Computed values

| Crystal | Space group | Case | Functional | Remark | Result |
|---|---|---|---|---|---|
| trigonal NiPtBi2 | P-3m1 | - | r²SCAN+rVV10 | - | ΔHf -0.14 eV per atom |
| rhombohedral GeBi2S4 | R-3m | - | DFT-r2SCAN | doubtful: it includes the strain energy of another functional's geometry | ΔHf -0.32 eV per atom |
| tetragonal TiNi12Sb3 | P4/mmm | - | OFR2 | doubtful: it includes the strain energy of another functional's geometry | ΔHf -0.21 eV per atom |
| orthorhombic AgCu6(100) surface | Immm | 6.6 Å thin film | DFT-PBEsol | - | workfunction 4.42 eV |
| hexagonal CeSn(10-10) surface | P63/mmc | 7.5 Å thin film | DFT-PBEsol | - | near-Fermi-level density of states (DOS, window half-width ≈ 0.2 eV) 3.779 states/eV per atom |
| monoclinic Zr3TiSe2Te6 | P2/m | sheet, 1L | r²SCAN+D3(BJ) | - | mean nearest-neighbor separation 2.766 Å; thickness d from the bottommost to the topmost atom 3.713 Å; lattice parameter a 3.890 Å; cell length b 13.48 Å |
| tetragonal Ag8In(100) surface | I4/mmm | 13.0 Å thin film | DFT-PBEsol | - | near-Fermi-level density of states (DOS, window half-width ≈ 0.2 eV) 0.295 states/eV per atom |
| Ce2GeCl2 | P-3m1 | - | HSE06+D3(BJ) | - | highest spin magnetic moment among all atomic sites 0.979 μB |
| rhombohedral NaN3 | R-3m | P(N) defect (4-fold site), 1 out of 39 | DFT-PBEsol | - | calculated largest spacing between adjacent energy levels near the Fermi level 2.942 eV; calculated HOMO-LUMO gap 2.942 eV |
| monoclinic V3Nb2Cr2 | C2/m | - | DFT (LDA) | doubtful: it includes the strain energy of another functional's geometry | ΔHf 0.07 eV per atom |
| hexagonal RuCo4Cu9 | P-6m2 | Au(Cu) defect (site 3 of 5), with 11.1% gold | DFT-PBEsol | - | near-Fermi-level density of states (DOS, window half-width ≈ 0.4 eV) 0.882 states/eV per atom; spin polarization P close to the Fermi level -46.70 %; net magnetic moment of the simulation cell (spin only) 6.085 μB; highest spin magnetic moment among all atomic sites 1.653 μB |
| rhombohedral InAlAsSb | R3m | Ga(Al) defect, 1 out of 7 | WC | doubtful: it includes the strain energy of another functional's geometry | energy of substitution 0.13 eV |